{"formula": "isolated slab with 5 metal-atom layers built from bulk Fm-3m ZrO2 in the (100) orientation", "case": "pristine surface, fixed symmetry", "xc": "LDA on r²SCAN+rVV10 geometries", "remark": "not checked against measurements", "ΔE_bulk of the parent phase relative to the m-phase (P21/c) [meV per cation]": 94.9}